Calculated properties

Calculations on WNi2 (Cmcm) with SevenNet-0 (machine-learned potential) yield a modulus of rigidity (Hill average) of 66.13 GPa, a Hill Young's modulus EH of 183.9 GPa, a highest Γ-point phonon frequency of the simulation cell of 259.1 cm-1, a Poisson's ratio (Voigt–Reuss–Hill average) of 0.391, a polycrystalline P-wave velocity of 5.267 km/s and a shear sound speed (polycrystalline) of 2.231 km/s.